Simulation summary

| Formula | Symmetry | Theory | ΔEf [eV atom⁻¹] |
|---|---|---|---|
| Au7Be4AgO16 | C2/m, No. 12 | r2SCAN+rVV10 | -0.98 |